{"compound": "potassium tantalum oxide (KTaO3)", "space_group": "R-3", "method": "GGA-PBE", "lowest optical phonon at the zone centre (negative if imaginary) [cm⁻¹]": 95.08}
{"compound": "ordered In0.5Ga0.5N", "space_group": "Pmc2_1", "system": "uniaxial [010] strain of -0.75%", "method": "PET-MAD-S 1.6 (machine-learned potential)", "remark": "without LO-TO splitting", "top optical phonon [cm⁻¹]": 661}
{"compound": "nickel palladium silicide (NiPdSi2)", "space_group": "Pmn2_1", "method": "PET-OMat-S (machine-learned potential)", "remark": "without LO-TO splitting", "top optical phonon [cm⁻¹]": 415}
{"compound": "B1 indium(III) nitride", "method": "GGA-PBEsol", "shear modulus (Hill average) [GPa]": 106.1, "Young's modulus (Hill average) [GPa]": 266.7, "elastic constant C11 [GPa]": 292.1, "elastic constant C12 [GPa]": 127.4, "elastic constant C44 [GPa]": 125.8, "Poisson's ratio (Hill average)": 0.256}
{"compound": "Li3AgCl3Br", "space_group": "I4mm", "system": "uniaxial [110] strain of -1%", "method": "GGA-PBE", "lowest optical phonon at the zone centre (negative if imaginary) [cm⁻¹]": 43.65, "mean electronic relative permittivity": 3.347}
{"compound": "iridium (Ir)", "method": "GGA-PBE", "lattice constant a [Å]": 3.873, "density [g/cm³]": 21.97, "mean distance to the nearest neighbour [Å]": 2.739, "shortest distance from Ir to another atom [Å]": 2.739, "experiment": "a = 3.84 Å, density 22.6 g/cm³ (300 K)"}
{"compound": "Cs4WSeO6", "space_group": "P3", "method": "HSE06@PBE", "calculated smallest direct gap [eV]": 3.575}
{"compound": "intermetallic FePt2Ni", "space_group": "P2/m", "method": "LDA", "remark": "doubtful: it includes the strain energy of another functional's geometry", "energy of formation [eV per atom]": -0.1}
{"compound": "bismuth aluminum oxide (BiAlO3)", "space_group": "R3m", "system": "+1.5% strain along [11-20], no Poisson relaxation", "method": "GGA-PBE", "calculated smallest direct gap [eV]": 2.936}
{"compound": "intermetallic Fe2Co3Pt", "space_group": "Cmmm", "method": "EAM (force field)", "remark": "doubtful: the cell is unstable against strain in DFT", "bulk modulus [GPa]": 226}
{"compound": "silver aluminum oxide (AgAlO2)", "space_group": "R3m", "system": "4.5 GPa", "method": "GGA-PBE", "calculated smallest direct gap [eV]": 1.730}
{"compound": "LiSbTe2", "space_group": "R-3m", "system": "-1% equibiaxial strain in (0001)", "method": "HSE06@PBE", "calculated band gap [eV]": 1.1}